DFT results

PbZn(BO3)Br (space group #143) / DFT-r2SCAN / total magnetic moment per atom 0.00 μB per atom
Bi2ClF5 (space group #8) / optB86b-vdW / total magnetic moment per atom 0.00 μB per atom
thallium palladium sulfide TlPd2S3 (space group #164) / DFT-r2SCAN / total magnetic moment per atom 0.00 μB per atom
NaSrSbF6 (space group #143) / DFT-r2SCAN / total magnetic moment per atom 0.00 μB per atom